Computed values

## RbY$_4$TaO$_9$ (rubidium yttrium tantalum oxide) [P2$_1$/m, #11]
r²SCAN+rVV10, with faces that a learned potential relaxed and DFT didn't results
5 nm particle formation energy from slabs optimized with a machine learning potential rather than DFT: -3.434 eV/atom

## Ni2Mn2Th5N9 [Immm]
r²SCAN+rVV10 results
ΔH$_f$: -1.43 eV/atom